We ran r²SCAN on a neutral N vacancy in Be4ThN4 (space group P4/nbm) (N-rich) and found that its formation energy is 4.9 eV.

When Li3Mg5Ti14Si2O32 (space group P1, triclinic) is calculated with r2SCAN+U, the mass density is 3.81 g/cc and the signed distance to the hull of all other phases (positive above) is 46 meV per atom.

We ran r²SCAN on LaInSbN (space group R3m) and found that its magnetic moment per atom is 0.0 μB/atom.

When the (213) face of potassium indium aluminum telluride (K3In2AlTe6) (space group I4/mcm, tetragonal) is calculated with r2SCAN+rVV10, the surface energy is 0.4 J m-2.

We ran r²SCAN on aluminum titanium oxide (Al2TiO5) (space group C2/c, monoclinic) and found that its mean atomic volume is 9 Å3/atom.

We ran r²SCAN on Sc7HfW11SbO48 (space group P1, triclinic) and found that its mass density is 4.52 g/cc, its signed distance to the hull of all other phases (positive above) is 28 meV per atom and its cohesive energy per atom is 6.57 eV atom⁻¹.

We ran r²SCAN on intermetallic Nb3W5 (space group Im-3m, cubic) and found that its ΔEf is 0.0 eV atom⁻¹.

When thallium protactinium oxide (TlPa3O8) (space group R-3m, rhombohedral) is calculated with r2SCAN+rVV10, the computed energy band gap is 1.8 eV.

When copper indium titanium sulfide (CuInTiS3) (space group Cmcm, orthorhombic) is calculated with r²SCAN, the ΔEf is -0.9 eV atom⁻¹.

We ran r²SCAN on TlBaBi2Nb3O12 (space group R32, rhombohedral) and found that its Wulff area ratio A_{hkl}/A_total for the dominant form is 65 % and its elongation of the Wulff shape is 1.

We ran r2SCAN+rVV10, without spin-orbit coupling, averaged at 300 K, over all directions on K2VTe3O12 (space group R-3m) and found that its direction-averaged hole mass is 10.42 m0.

We ran r²SCAN on a Mg4Sb2O9(0001) slab (space group P-3c1, trigonal) and found that its ionization potential is 6.1 eV.

When Li7Pt2Bi3 (space group P-3m1) is calculated with r2SCAN+D4, the ΔEf is -0.5 eV atom⁻¹.

We ran r2SCAN+rVV10 on silver mercury cadmium telluride (AgHgCdTe3) (space group C2/m, monoclinic) and found that its mass density is 6.96 g/cc, its signed distance to the hull of all other phases (positive above) is 91 meV per atom, its cohesive energy per atom is 2.28 eV atom⁻¹ and its DOS at EF is 0.42 per eV per atom.

We ran HSE on CaZnGeO4 (space group Pnma, orthorhombic) and found that its computed energy band gap is 4.4 eV.

When Ag7MgBeAl7Te16 (space group P2, monoclinic) is calculated with HSEsol, the ΔEf is -0.5 eV atom⁻¹.

When cesium gold iodide (Cs2AuI5) (space group I4mm, tetragonal) is calculated with r2SCAN+rVV10, the mass density is 4.99 g/cc, the signed distance to the hull of all other phases (positive above) is 32 meV per atom and the cohesive energy per atom is 2.50 eV atom⁻¹.

We ran r²SCAN on ordered NiSn0.5Ge0.5 (space group Pmmn, orthorhombic) and found that its shear modulus G is 39 GPa and its E-modulus is 107 GPa.

When the (010) face of niobium aluminum boride (NbAlB) (space group Cmcm, orthorhombic) (slab: large) is calculated with RPBE, the Ead of H using RPBE is -0.49 eV, the Ead of N using RPBE is -1.34 eV and the ΔE_H* − ΔE_N* (RPBE) is 0.85 eV.

When NbO(AsO4) (space group P4/n, tetragonal) is calculated with an optimally tuned hybrid (PBE-based, with a spin-orbit correction), the offset of the lowest direct gap above the band gap, calculated with the optimally tuned hybrid is 0.22 eV.

When Cu3Ga2IrO6 (space group C2/m) is calculated with r2SCAN+U, the mean atomic volume is 11 Å3/atom.

When tantalum zinc nitride (Ta3ZnN) (space group Cmcm, orthorhombic) is calculated with HSE, the computed energy band gap is 0.0 eV.

When magnesium indium selenide (Mg2In2Se5) (space group R3m, rhombohedral) is calculated with r2SCAN+U+rVV10, the incompressibility is 44 GPa.

We ran HSE on silver copper tungsten telluride (AgCuWTe4) (space group I222, orthorhombic) and found that its computed energy band gap is 1.0 eV.